Calculated properties

HSE run on orthorhombic barium lanthanum gold telluride BaLaAuTe₃ (space group Cmcm), neutral lanthanum vacancy (VLa), supercell of 36 atoms finished: theoretical largest gap near E_F = 1.302 eV, theoretical energy gap between occupied and unoccupied states = 0.000 eV